Simulation summary

| Formula | Symmetry | Case | Functional | Remark | Result |
|---|---|---|---|---|---|
| surface reaction Ti(NH)I2_ads → TiNI2_ads + H_ads on TiN(100), N/Ti termination | - | - | r²SCAN+rVV10//rev-vdW-DF2 | the same calculation in rev-vdW-DF2 missed its lab check | E_a from the adsorbed reactant 1.25 eV |
| near-interface nitrogen vacancy in a-Al2O3/a-Si3N4 | - | interface 2, depth 0.2 Å into a-Si3N4, CN(Al) = 2, CN(Si) = 2, Fermi energy at the a-Si3N4 VBM, molecular N2 as reference | HISS | one site in one model; the defect moves or rebonds away from this site; includes a wider rearrangement of the stack; not converged with the cell's size; not checked against measurements | formation energy, charge state +3 -2.81 eV |
| amorphous In-Ga-Zn oxide (In:Ga:Zn = 2:1:2) | - | Zn atom (bonded to 5 O at 1.96 to 2.24 Å), defect-free, quenched sample 2 | DFT-r2SCAN | such values missed their lab check; a learned potential made the glass | electric quadrupole interaction constant C_Q(⁶⁷Zn) -21.0 MHz; η (EFG) 0.40 |
| antipolar o-Hf0.5Zr0.5O2 (Pbca) with 6.25% La cation substitution compensated by 1.56% vacancies on the O sublattice | - | polar-phase (111) in-plane lattice, ε_∥ = +3%, this phase in its lowest-energy epitaxial orientation, single quasirandom Hf15Zr15La2O63 supercell | r²SCAN+rVV10 | not checked against measurements | energy relative to the polar orthorhombic Pca2_1 film -11.9 meV per formula unit |
| amorphous mixed oxide of indium, gallium and zinc in the atomic proportions 5:1:3 | - | Zn atom (bonded to 5 O; to 4 O without the defect; 2.98 Å from the defect) at an O vacancy holding one H (charge +1; as H on metal; the missing O was bonded to 3 In and 1 Zn; nearest metals Zn at 1.6 Å, In at 2.1 Å, In at 2.6 Å, Zn at 3.0 Å and In at 3.0 Å) | LAK on r²SCAN geometries | such values missed their lab check; a learned potential made the glass | electric quadrupole interaction constant C_Q(⁶⁷Zn) 16.9 MHz |
| amorphous mixed oxide of indium, gallium and zinc in the atomic proportions 1:1:2 | - | O atom (bonded to 2 In and 2 Zn; 3.03 Å from the defect) at interstitial H (charge +1; as a hydroxyl; nearest metals Ga at 2.4 Å, Zn at 2.5 Å, Zn at 2.6 Å, Zn at 2.8 Å and Ga at 2.9 Å) | LAK on r²SCAN geometries | such values missed their lab check; a learned potential made the glass | ¹⁷O quadrupolar coupling constant C_Q -2.20 MHz |
| SiOCH model surface of methylated a-SiO2 (2.8 Si-CH3/nm², 1.4 OH/nm²) | - | AsH3 adsorbed, surface cell area 1.45 nm², p = 10 Pa | transition-state theory on r²SCAN+rVV10 | not checked against measurements; one patch of a glass that a learned potential made; the slab may have a lower form | log10 of the equilibrium fractional coverage by the intact molecule at 250 °C, ignoring reactions -7.5 |
| amorphous ternary oxide containing indium and gallium in a mole ratio of 3 to 1 | - | In atom (bonded to 4 O and 1 H; to 5 O without the defect; 1.97 Å from the defect) at interstitial H (charge -1; as H on metal; nearest metals In at 1.8 Å, In at 2.0 Å, Ga at 2.4 Å, In at 2.9 Å and In at 3.5 Å) | DFT-r2SCAN | not checked against measurements; a learned potential made the glass; usually not the lowest form at this charge; includes a lasting rearrangement of the glass; without the cell's charged background, about 0.2 eV higher per unit of positive charge; with the core hole its sign may differ | initial-state ΔBE(In 1s) vs. the In mean in the defect-free film 0.10 eV; initial-state In 1s core-level binding energy shift relative to the same atom in the defect-free structure 0.13 eV |
| vapor-phase Ru(C2H4)(CO)4 splitting into neutral Ru(CO)4 and C2H4 fragments | - | - | r²SCAN-D4//ωB97X-D3(BJ) | not checked against measurements | BDE at 0 K 1.25 eV |
| low-density amorphous structure of InGaZnO4 at 4.75 grams per cubic centimetre | - | O atom (bonded to 1 In, 1 Ga and 1 Zn; 3.42 Å from the defect) at an O vacancy holding one H (charge +1; as H on metal; the missing O was bonded to 2 In, 1 Ga and 1 Zn; nearest metals Ga at 2.0 Å, In at 2.0 Å, In at 2.5 Å, Zn at 2.8 Å and Zn at 3.5 Å) | LAK on r²SCAN geometries | such values missed their lab check; a learned potential made the glass | ¹⁷O quadrupolar coupling constant C_Q 5.11 MHz |
| RhSi (rhodium silicide) | Pnma, No. 62 | interstitial oxygen atom, another low-lying interstitial site, oxygen adjacent to 1 silicon and 3 rhodium atoms, 1.20 Å from the nearest silicon position in the perfect crystal | DFT-r2SCAN | - | net Bader charge of oxygen -1.32 e; O Bader volume 9.5 Å3 |
| cubic calcium fluoride | - | interstitial phosphorus atom | DD-RSH-CAM | this charge state isn't settled | r_min(P–F), charge state q = +5 1.56 Å; r_min(P–F), charge state q = +3 1.59 Å; r_min(P–F), charge state q = +1 1.95 Å; r_min(P–F), charge state q = 0 1.84 Å; r_min(P–F), charge state q = -1 1.74 Å; r_min(P–Ca), charge state q = -3 2.48 Å |
| a free-standing (110) film of 18 cation layers cut from anatase (I41/amd) TiO2 | - | bare | r²SCAN+rVV10 | not checked against measurements; the k-mesh can miss a band edge | ionisation energy (mean of both faces) 7.26 eV; electron affinity averaged over both surfaces 4.66 eV; theoretical energy band gap (counting any surface states) 2.60 eV |
| oxygen adatom layer on (010)-oriented ScSi with Sc/Si surface termination (axes chosen so that c < a < b) | - | slab cell with a surface area of 1.16 nm² | optB88-vdW//rev-vdW-DF2 | not checked against measurements; the surface itself rearranges | average formation energy per adsorbate with respect to O2 gas, 13.8 adsorbates/nm² -4.45 eV |
| the reactant complex of the gas-phase insertion MoOCl3 + SiH2 → MoO(SiH2Cl)Cl2 | - | doublet | r²SCAN-D4//ωB97X-D3(BJ) | not checked against measurements | 298 K enthalpy referenced to the isolated reactants -64.3 kJ mol⁻¹ |
| N-doped Σ3 (112)[1-10] symmetric tilt grain boundary of fcc Rh | - | interstitial impurity, 5.65 impurity atoms per nm² | r²SCAN + Landauer transport | this method missed its lab check on pure metals' clean boundaries; the solute changed the boundary's structure; may not be converged | increase in resistance-area product over the clean boundary 0.077 fΩ m²; specific resistance 0.445 fΩ m²; average electron reflection coefficient 50.7 %; conductance per area from the Landauer formula 1.140 ×10¹⁵ S/m² |